First-principles data

the aqueous oxidation of the Ge-Ge bond of GeH3-GeH3 (a cluster model of germanium) by HO2⁻, 3 further explicit waters, etchant at 1 mol/L, one-step oxidation
functional: PBE0-D3(BJ)/SMD//B3LYP-D4
remark: this method missed its lab check; the change with temperature is unreliable; ωB97M-V's barriers for Ge and SiGe are far above those from measured etch rates
log10 k (Eyring, per bond, k in s⁻¹, 80 °C, 1 M etchant): -4.8

aqueous etch step in which OH⁻ breaks the Si-N bond of Si(OH)2-NH in silicon nitride modeled as the ring cluster Si(OH)2NH(SiH2NH)3, 3 further explicit waters, etchant at 1 mol/L, associative path
functional: LC-ωPBE-D3(BJ)/SMD//B3LYP-D4
remark: this method missed its lab check; the change with temperature is unreliable; ωB97M-V's Si-N barriers are far below those from measured etch rates
log10 k (Eyring, per bond, k in s⁻¹, 80 °C, 1 M etchant): 2.0

aqueous cleavage of the Ga-O bond of Ga(OH)2(H2O)-OZn(OH)(H2O)2 (a cluster model of an oxide of In, Ga, Zn or Sn, such as IGZO or ITO) by oxalic acid, 3 further explicit waters, etchant at 1 mol/L, a path on which the metal first binds the new group
functional: ωB97M-V/C-PCM//B3LYP-D4
remark: this method missed its lab check; the change with temperature is unreliable; rough, as its top isn't a saddle; the metal has fewer neighbors than in many solids, so may react far more easily than its film; the metal may hold too few waters; ωB97M-V's barriers on metals are below measured ones; forms with a further bridge, which can be much lower, were left out
log10 k (Eyring, per bond, k in s⁻¹, 80 °C, 1 M etchant): 7.3

hydrolytic Si–O bond scission by H3O⁺ in aqueous acid for silicon oxynitride modeled as the Si(OSiH3)2(NH2)-OSiH3 cluster, 3 further explicit waters, etchant at 1 mol/L, associative path
functional: PBE0-D3(BJ)/SMD//B3LYP-D4
remark: this method missed its lab check; the change with temperature is unreliable
log10 k (Eyring, per bond, k in s⁻¹, 80 °C, 1 M etchant): 6.5
log10 k (Eyring, per bond, k in s⁻¹, 160 °C, 1 M etchant): 5.7

aqueous cleavage of the Ge-S bond of Ge(OH)3-SGeH3 (a cluster model of sulfur-passivated germanium) by water, 3 further explicit waters, in pure water, associative path
functional: r2SCAN-D4/SMD//B3LYP-D4
remark: this method missed its lab check; the change with temperature is unreliable
log10(k_Eyring/s⁻¹) per bond at 80 °C in pure water: 0.0
log10(k_Eyring/s⁻¹) per bond at 160 °C in pure water: 0.5

aqueous Si(OH)2F-F + H2O reaction (Si–F cleavage assisted by HF), 3 further explicit waters, etchant at 1 mol/L, associative path
functional: ωB97M-V/C-PCM//B3LYP-D4
remark: this method missed its lab check; the change with temperature is unreliable
log10 k (Eyring, per bond, k in s⁻¹, 80 °C, 1 M etchant): 0.9

cleavage of the Si–O bond by NH3 in water for the SiF3-OSi(OH)3 cluster model of SiO2, 3 further explicit waters, etchant at 1 mol/L, associative path
functional: ωB97M-V/C-PCM//B3LYP-D4
remark: this method missed its lab check; the change with temperature is unreliable
log10 k (Eyring, per bond, k in s⁻¹, 80 °C, 1 M etchant): 2.5

cleavage of the Si–O bond by H2SO4 in water for the Si(OSiH3)(OH)2-OSiH3 cluster model of SiO2, 3 further explicit waters, etchant at 1 mol/L, its parts already together, associative path
functional: PBE0-D3(BJ)/SMD//B3LYP-D4
remark: this method missed its lab check; the change with temperature is unreliable
log10(k_Eyring/s⁻¹) per bond at 80 °C with 1 mol/L pre-associated etchant: 0.4
log10(k_Eyring/s⁻¹) per bond at 160 °C with 1 mol/L pre-associated etchant: 0.7

Si–N bond cleavage by aqueous OH⁻ in the silicon nitride cluster model Si(NHSiH3)(OH)2-NHSiH3, 3 further explicit waters, etchant at 1 mol/L, associative path
functional: ωB97M-V/C-PCM//B3LYP-D4
remark: this method missed its lab check; the change with temperature is unreliable; ωB97M-V's Si-N barriers are far below those from measured etch rates
log10 k (Eyring, per bond, k in s⁻¹, 80 °C, 1 M etchant): 3.6

the aqueous cleavage of the Si-N bond of Si(NH2)3-NH2 (a cluster model of silicon nitride) by water (helped by H3PO4), 3 further explicit waters, etchant at 1 mol/L, associative path
functional: LC-ωPBE-D3(BJ)/SMD//B3LYP-D4
remark: this method missed its lab check; the change with temperature is unreliable; ωB97M-V's Si-N barriers are far below those from measured etch rates
log10 k (Eyring, per bond, k in s⁻¹, 80 °C, 1 M etchant): 7.2
log10 k (Eyring, per bond, k in s⁻¹, 160 °C, 1 M etchant): 8.0

aqueous cleavage of the Al-O bond of Al(OH)2(H2O)-OSi(OH)3 (a cluster model of a silicate of Al) by water, 3 further explicit waters, in pure water, hydrolysis
functional: DLPNO-CCSD(T)/CBS//B3LYP-D4 plus ωB97M-V/SMD solvation
remark: this method missed its lab check; the change with temperature is unreliable; the metal has fewer neighbors than in many solids, so may react far more easily than its film; the metal may hold too few waters; ωB97M-V's barriers on metals are below measured ones; forms with a further bridge, which can be much lower, were left out
log10(k_Eyring/s⁻¹) per bond at 80 °C in pure water: 6.0
log10(k_Eyring/s⁻¹) per bond at 160 °C in pure water: 5.4

oxidation by H2O2 in water of the Si–Ge bond in SiGe under native oxide (modeled as a Si(OSiH3)3-GeH3 cluster), 3 further explicit waters, etchant at 1 mol/L, multistep oxidation
functional: ωB97M-V/C-PCM//B3LYP-D4
remark: this method missed its lab check; the change with temperature is unreliable; ωB97M-V's barriers for Ge and SiGe are far above those from measured etch rates
log10 k (Eyring, per bond, k in s⁻¹, 80 °C, 1 M etchant): -6.0

aqueous cleavage of the Ge-Ge bond of Ge(OGeH3)3-GeH3 (a cluster model of germanium under its native oxide) by OH⁻, 3 further explicit waters, etchant at 1 mol/L, associative path
functional: LC-ωPBE-D3(BJ)/SMD//B3LYP-D4
remark: this method missed its lab check; the change with temperature is unreliable; ωB97M-V's barriers for Ge and SiGe are far above those from measured etch rates
log10 k (Eyring, per bond, k in s⁻¹, 80 °C, 1 M etchant): -2.5

the aqueous cleavage of the Si-C bond of Si(OH)3-CH2SiH3 (a cluster model of SiC or SiCO) by HF2⁻, 4 further explicit waters, etchant at 1 mol/L, associative path
functional: r2SCAN-D4/SMD//B3LYP-D4
remark: this method missed its lab check; the change with temperature is unreliable
log10 k (Eyring, per bond, k in s⁻¹, 80 °C, 1 M etchant): -7.8

the aqueous cleavage of the Si-H bond of Si(SiH3)3-H (a cluster model of silicon) by F⁻, 3 further explicit waters, etchant at 1 mol/L, direct path with no adduct
functional: LC-ωPBE-D3(BJ)/SMD//B3LYP-D4
remark: this method missed its lab check; the change with temperature is unreliable
log10 k (Eyring, per bond, k in s⁻¹, 80 °C, 1 M etchant): -8.7

Ge–H oxidation in Ge(GeH3)2(SiH3)–H (SiGe model cluster) by HO2⁻(aq), 3 further explicit waters, etchant at 1 mol/L, one-step oxidation
functional: r2SCAN-D4/SMD//B3LYP-D4
remark: this method missed its lab check; the change with temperature is unreliable; B3LYP-D4 and ωB97M-V disagree, so the saddle may be misplaced; ωB97M-V's barriers for Ge and SiGe are far above those from measured etch rates
log10 k (Eyring, per bond, k in s⁻¹, 80 °C, 1 M etchant): 1.7

the aqueous cleavage of the Si-Si bond of SiH(SiH3)2-SiH3 (a cluster model of silicon) by HF with HCl, 3 further explicit waters, etchant at 1 mol/L, its parts already together, direct path with no adduct
functional: LC-ωPBE-D3(BJ)/SMD//B3LYP-D4
remark: this method missed its lab check; the change with temperature is unreliable
log10(k_Eyring/s⁻¹) per bond at 80 °C with 1 mol/L pre-associated etchant: -9.4

combined attack of HF(aq) and H3O⁺(aq) that cleaves the Si–N bond in silicon nitride modeled as the cluster Si(NH2)3-NH2, 3 further explicit waters, etchant at 1 mol/L, its parts already together, associative path
functional: DLPNO-CCSD(T)/CBS//B3LYP-D4 plus ωB97M-V/SMD solvation
remark: this method missed its lab check; the change with temperature is unreliable; ωB97M-V's Si-N barriers are far below those from measured etch rates
log10(k_Eyring/s⁻¹) per bond at 80 °C with 1 mol/L pre-associated etchant: 8.5

the aqueous cleavage of the Si-N bond of Si(NHSiH3)2(NH2)-NHSiH3 (a cluster model of silicon nitride) by H3PO4, 3 further explicit waters, etchant at 1 mol/L, associative path
functional: r2SCAN-D4/SMD//B3LYP-D4
remark: this method missed its lab check; the change with temperature is unreliable; ωB97M-V's Si-N barriers are far below those from measured etch rates
log10 k (Eyring, per bond, k in s⁻¹, 80 °C, 1 M etchant): 7.4
log10 k (Eyring, per bond, k in s⁻¹, 160 °C, 1 M etchant): 7.2

the aqueous cleavage of the Si-H bond of SiH2(GeH3)-H (a cluster model of SiGe) by HF2⁻, 3 further explicit waters, etchant at 1 mol/L, associative path
functional: LC-ωPBE-D3(BJ)/SMD//B3LYP-D4
remark: this method missed its lab check; the change with temperature is unreliable
log10 k (Eyring, per bond, k in s⁻¹, 80 °C, 1 M etchant): 0.0

the aqueous cleavage of the Si-N bond of Si(NH2)3-NHBH2 (a cluster model of SiBN) by F⁻, 3 further explicit waters, etchant at 1 mol/L, associative path
functional: DLPNO-CCSD(T)/CBS//B3LYP-D4 plus ωB97M-V/SMD solvation
remark: this method missed its lab check; the change with temperature is unreliable; ωB97M-V's Si-N barriers are far below those from measured etch rates
log10 k (Eyring, per bond, k in s⁻¹, 80 °C, 1 M etchant): -6.7

silicon–hydrogen bond scission in Si(OH)3-H on reaction with OH⁻ under aqueous conditions, 3 further explicit waters, etchant at 1 mol/L, associative path
functional: ωB97M-V/C-PCM//B3LYP-D4
remark: this method missed its lab check; the change with temperature is unreliable
log10 k (Eyring, per bond, k in s⁻¹, 80 °C, 1 M etchant): 6.0

the aqueous cleavage of the Si-Ge bond of SiH(GeH3)F-GeH3 (a cluster model of SiGe) by water, 3 further explicit waters, in pure water, associative path
functional: PBE0-D3(BJ)/SMD//B3LYP-D4
remark: this method missed its lab check; the change with temperature is unreliable; ωB97M-V's barriers for Ge and SiGe are far above those from measured etch rates
log10(k_Eyring/s⁻¹) per bond at 80 °C in pure water: 0.8
log10(k_Eyring/s⁻¹) per bond at 160 °C in pure water: 1.6

neutral aqueous hydrolysis of GaCl2(H2O)–SbH2 (a cluster mimicking GaSb) at the Ga–Sb bond, 3 further explicit waters, in pure water, hydrolysis
functional: PBE0-D3(BJ)/SMD//B3LYP-D4
remark: this method missed its lab check; the change with temperature is unreliable; the metal has fewer neighbors than in many solids, so may react far more easily than its film; the metal may hold too few waters; ωB97M-V's barriers on metals are below measured ones
log10(k_Eyring/s⁻¹) per bond at 80 °C in pure water: -0.4
log10(k_Eyring/s⁻¹) per bond at 160 °C in pure water: 0.6

aqueous cleavage of the Ge-Ge bond of Ge(GeH3)(OH)2-GeH3 (a cluster model of germanium) by HF with acetic acid, 3 further explicit waters, etchant at 1 mol/L, its parts already together, associative path
functional: ωB97M-V/C-PCM//B3LYP-D4
remark: this method missed its lab check; the change with temperature is unreliable; ωB97M-V's barriers for Ge and SiGe are far above those from measured etch rates
log10(k_Eyring/s⁻¹) per bond at 80 °C with 1 mol/L pre-associated etchant: -10.2

Si–O bond cleavage in SiF3-OSi(OH)3 (SiO2 cluster model) by HF2⁻ and NH4⁺ in aqueous solution, 3 further explicit waters, etchant at 1 mol/L, its parts already together, associative path
functional: LC-ωPBE-D3(BJ)/SMD//B3LYP-D4
remark: this method missed its lab check; the change with temperature is unreliable
log10(k_Eyring/s⁻¹) per bond at 80 °C with 1 mol/L pre-associated etchant: 8.3

neutral aqueous hydrolysis of SiF3–SnH3 (a cluster mimicking SiGeSn) at the Si–Sn bond, 3 further explicit waters, in pure water, associative path
functional: PBE0-D3(BJ)/SMD//B3LYP-D4
remark: this method missed its lab check; the change with temperature is unreliable
log10(k_Eyring/s⁻¹) per bond at 80 °C in pure water: 3.9
log10(k_Eyring/s⁻¹) per bond at 160 °C in pure water: 3.9

the aqueous cleavage of the Ge-Ge bond of GeH2(GeH3)-GeH3 (a cluster model of germanium) by water, 3 further explicit waters, in pure water, direct path with no adduct
functional: ωB97M-V/C-PCM//B3LYP-D4
remark: this method missed its lab check; the change with temperature is unreliable; rough, as its top isn't a saddle; ωB97M-V's barriers for Ge and SiGe are far above those from measured etch rates
log10(k_Eyring/s⁻¹) per bond at 80 °C in pure water: -16.7
log10(k_Eyring/s⁻¹) per bond at 160 °C in pure water: -12.5

aqueous cleavage of the Si-H bond of Si-H on the dimer of a nine-atom cage cut from Si(100) and capped with H (a cluster model of silicon) by water, 3 further explicit waters, in pure water, associative path
functional: ωB97M-V/C-PCM//B3LYP-D4
remark: this method missed its lab check; the change with temperature is unreliable
log10(k_Eyring/s⁻¹) per bond at 80 °C in pure water: -10.7
log10(k_Eyring/s⁻¹) per bond at 160 °C in pure water: -8.0

aqueous cleavage of the Si-N bond of Si(NH2)3-N(SiH3)2 (a cluster model of silicon nitride) by acetic acid, 3 further explicit waters, etchant at 1 mol/L, associative path
functional: PBE0-D3(BJ)/SMD//B3LYP-D4
remark: this method missed its lab check; the change with temperature is unreliable; probably overstates the barrier, as another protonated group would leave first; ωB97M-V's Si-N barriers are far below those from measured etch rates
log10 k (Eyring, per bond, k in s⁻¹, 80 °C, 1 M etchant): -3.2

Ti(OH)3-NHTi(OH)3 + NH3 reaction in water (Ti–N cleavage, cluster model of an oxidized Ti nitride surface), 3 further explicit waters, etchant at 1 mol/L, a path on which the metal first binds the new group
functional: ωB97M-V/C-PCM//B3LYP-D4
remark: this method missed its lab check; the change with temperature is unreliable; the metal has fewer neighbors than in many solids, so may react far more easily than its film; the metal may hold too few waters; ωB97M-V's barriers on metals are below measured ones; forms with a further bridge, which can be much lower, were left out
log10 k (Eyring, per bond, k in s⁻¹, 80 °C, 1 M etchant): 6.4

wet-etch step in which aqueous OH⁻ breaks the Ge-Sn bond of the GeSn cluster model GeH2(OH)-SnH3, 3 further explicit waters, etchant at 1 mol/L, direct path with no adduct
functional: ωB97M-V/C-PCM//B3LYP-D4
remark: this method missed its lab check; the change with temperature is unreliable
log10 k (Eyring, per bond, k in s⁻¹, 80 °C, 1 M etchant): 0.5